{"formula": "clean (111) surface of copper", "case": "surface Cu atom (bonded to 9 Cu, and to I of the adsorbate; level with the adsorbate-free surface's top heavy atom; one of 8 alike) beside reacted GaI3 (split into GaI (on Cu) and 2 × I (on Cu)), adsorption density 1.14 nm⁻²", "xc": "r²SCAN+rVV10", "remark": "other products may be lower", "shortest bond length Cu-Cu [Å]": 2.48, "longest bond length Cu-Cu [Å]": 2.57, "bond length Cu-I (to the adsorbate) [Å]": 2.68}